First-principles data

Formula, Symmetry, Case, Theory, Remark, Substitution energy [eV]
orthorhombic Y₃Mg₅, Cmmm, "substitutional Li impurity at the Mg site (site 3 of 3), 1 in 20", DFT (r2SCAN), -, 0.43
monoclinic ordered InP₀.₆As₀.₄, C2/m, "substitutional Se impurity at the P site (site 2 of 2), 1 in 9", hybrid DFT (HSE06), -, -1.42
SrRu2GeAs, I4mm, "Cu substituting for Ru, 1 in 10", DFT (r2SCAN), -, 0.64
MgCu2GeTe4, I-42m, "Cd substituting for Cu, 1 in 8", hybrid DFT (HSE06), -, 0.29
rhombohedral RbBrCl₂, R3̄m, "substitutional I impurity at the Br site, 1 in 12", r2SCAN+rVV10, -, -0.21
trigonal Al₂Ta₅TiC₄, P3m1, "substitutional Ga impurity at the Al site (next to 6 Al and 6 Ta), 1 in 8", hybrid DFT (HSE06), -, 0.09
chalcopyrite CuGaTe2, I-42d, "In substituting for Cu, 1 in 8", MACE-MPA-0+D3(BJ) (machine-learned potential), -, 0.66
triclinic Cr₂Ag₂O₇, P1̄, "substitutional Mg impurity at the Ag site (5-fold site), 1 in 8", SOGGA11, doubtful: it includes the strain energy of another functional's geometry, -4.43
monoclinic Sn₆GeSi₅, Pm, "substitutional Sb impurity at the Sn site (site 3 of 6), 1 in 12", DFT-LDA, -, 0.40
MgAl2O4 spinel, Fd-3m, "Mo substituting for Mg, 1 in 8", DFT (PBEsol), -, 7.90
monoclinic NbTaO₅, Cc, "substitutional Re impurity at the Ta site, 1 in 4", hybrid DFT (HSE06), -, 5.74
tetragonal Pt₉Y₂Sb, P4/mmm, "substitutional Ti impurity at the Y site, 1 in 4", AM05, doubtful: it includes the strain energy of another functional's geometry, 0.52
trigonal ZnCdMgSe₃, P3m1, "substitutional I impurity at the Se site (next to 1 Cd and 3 Mg), 1 in 12", PBEsol+D3(BJ), doubtful: it includes the strain energy of another functional's geometry, 1.27
Sb2AsS2, C2/m, "Rh substituting for Sb (3-fold site), 1 in 12", r2SCAN+D3(BJ), -, 0.59
tetragonal In₃AgP₂Se₂, P4̄m2, "substitutional Tl impurity at the In site (next to 4 P), 1 in 12", optB88-vdW, doubtful: it includes the strain energy of another functional's geometry, 0.97
MgIn8, I4/mmm, "Zn substituting for Mg, 1 in 4", DFT (r2SCAN), -, 0.59
tetragonal Ga₅RhSc, P4/mmm, "substitutional Au impurity at the Rh site, 1 in 4", DFT (r2SCAN), -, 1.88
cubic antiperovskite Ca3GeO, Pm-3m, "Na substituting for Ca, 1 in 24", AM05, doubtful: it includes the strain energy of another functional's geometry, 0.84
orthorhombic Mg₃Sr₄, Cmmm, "substitutional In impurity at the Mg site, 1 in 12", DFT (PBEsol), doubtful, -0.70
TlTe, C2/c, "Zn substituting for Tl, 1 in 16", DFT (r2SCAN), -, 0.05
TiTa₂HfSe₈, -, "substitutional I impurity at the Se site (site 1 of 8) in a sheet, 1 in 32", DFT (r2SCAN), -, 0.04
tetragonal Co₈Ta₃Ti, P4̄m2, "substitutional Sc impurity at the Ta site (next to 12 Co and 4 Ta), 1 in 6", r2SCAN+rVV10, -, -0.24
chalcopyrite CuGaS2, I-42d, "Te substituting for Cu, 1 in 8", MACE-MPA-0 (machine-learned potential), -, 2.71
tetragonal PtCoIr, I4mm, "substitutional Au impurity at the Ir site, 1 in 18", r2SCAN+rVV10, doubtful: it includes the strain energy of another functional's geometry, 0.35
rhombohedral MoW₃Ta₃, R3m, "substitutional Cr impurity at the Mo site, 1 in 4", hybrid DFT (HSE06), -, 1.76
trigonal AlGa₅As₄Sb₂, P3m1, "substitutional Si impurity at the Sb site (next to 4 Ga), 1 in 8", r2SCAN+D3(BJ)-ATM+SOC, doubtful: it includes the strain energy of another functional's geometry, 0.40
Sc2S3, Fddd, "V substituting for Sc (site 1 of 2), 1 in 16", DFT (r2SCAN), -, 2.78
In3AlAs3Sb, Pmm2, "S substituting for Sb, 1 in 4", AM05, doubtful: it includes the strain energy of another functional's geometry, -0.32
rhombohedral Al₁₀NiMo, R3̄, "substitutional Rh impurity at the Ni site, 1 in 4", r2SCAN+rVV10, -, -1.61
orthorhombic Nb₅Si₃, Fmmm, "substitutional Bi impurity at the Nb site (4-fold site), 1 in 20", MACE-MPA-0 (machine-learned potential), -, 4.26
CaH2PbO2Br2, Cm, "Te substituting for Br (site 2 of 2), 1 in 8", DFT (r2SCAN), -, 3.02
rocksalt NbC, -, "substitutional Cd impurity at the Nb site, 1 in 16", DFT (PBEsol), -, 6.02